Calculated properties

With rev-vdW-DF2//r2SCAN+rVV10, we obtain for 1,3-diisopropylimidazol-2-ylidene adsorbed on clean (0001) surface of ruthenium (1.01 nm² cell) (remark: this method missed its lab check on desorption; crowded by its periodic images) a molecular adsorption energy (negative if bound) of -2.80 eV.

With r2SCAN+rVV10, we obtain for ZrCl4 adsorbed on a full inhibitor layer of (dimethylamino)trimethylsilane (bound by SiMe3(NMe2) + H* → SiC3H9* + C2H7N; 2.8 per nm²), less one molecule per cell, on a-SiO2 with an OH site density of 4.1 sites/nm² (1.45 nm² cell) (remark: not checked against measurements; one patch of a glass that a learned potential made; the slab has a lower form) a molecular adsorption energy (negative if bound) of -0.93 eV.

Calculations on HfCl4 adsorbed on a full inhibitor layer of p-toluidine (bound by toluidine → C7H8N* + ½ H2; 2.0 per nm²), less one molecule per cell, on clean (110) surface of tungsten (1.48 nm² cell) with rev-vdW-DF2//r2SCAN+rVV10 (remark: not checked against measurements) yield a molecular adsorption energy (negative if bound) of -3.23 eV.

Calculations on N,N-dimethylaniline adsorbed on clean TiN(100) surface (1.16 nm² cell) with RPBE//r2SCAN+rVV10 (remark: not checked against measurements) yield a molecular adsorption energy (negative if bound) of 0.58 eV.

With ωB97M-V//r2SCAN+rVV10, we obtain for (cyclopentadienyl)tris(dimethylamido)hafnium adsorbed on a full inhibitor layer of CF3COOH (bound by CF3COOH + OH* → C2O2F3* + H2O; 4.2 per nm²) on a-HfO2 with an OH site density of 6.7 sites/nm² (1.19 nm² cell) (remark: not checked against measurements; one patch of a glass that a learned potential made) a molecular adsorption energy (negative if bound) of -0.79 eV.

With rev-vdW-DF2//r2SCAN+rVV10, we obtain for MoO2Cl2 adsorbed on a full inhibitor layer of tris(dimethylamino)(methyl)silane (bound by SiMe(NMe2)3 + H* → SiC5H15N2* + C2H7N; 1.8 per nm²), less one molecule per cell, on a-Al2O3 with an OH site density of 7.2 sites/nm² (1.11 nm² cell) (remark: not checked against measurements; one patch of a glass that a learned potential made; the slab has a lower form) a molecular adsorption energy (negative if bound) of -1.23 eV.

Calculations on trimethylindium adsorbed on a full inhibitor layer of butanethiol (bound by BuSH → C4H9S* + ½ H2; 5.9 per nm²), less one molecule per cell, on bare Mo(110) (1.54 nm² cell) with optB88-vdW//r2SCAN+rVV10 (remark: not checked against measurements) yield a molecular adsorption energy (negative if bound) of -0.58 eV.

With r2SCAN+rVV10, we obtain for MoO2Cl2 adsorbed on a full inhibitor layer of HCOOH (bound by HCOOH + NH2* → CHO2* + NH3; 4.3 per nm²), less one molecule per cell, on non-crystalline Si3N4 with 4.3 surface NH2 and 4.3 surface NH per square nanometer (1.16 nm² cell) (remark: not checked against measurements; one patch of a glass that a learned potential made; the slab has a lower form) a molecular adsorption energy (negative if bound) of -1.15 eV.